At the r2SCAN, at 300 K with vibrations level, Ba$_2$MgSi$_2$O$_7$ [C2/c] shows a phonon-corrected volume V at 300 K from the r2SCAN meta-GGA of 15.11 Å³ per atom.